Sb5Se8 (space group F-43m) by r2SCAN+rVV10 -> density ρ 5.10 g/cc, energy above the convex hull of competing phases 93 meV atom⁻¹, cohesive energy 2.92 eV per atom, DOS at the Fermi level 0.43 per eV per atom
RuLaSi3 (space group I4mm) by r2SCAN+rVV10 -> density ρ 5.99 g/cc, energy above the convex hull of competing phases 3 meV atom⁻¹, cohesive energy 5.82 eV per atom, DOS at the Fermi level 0.36 per eV per atom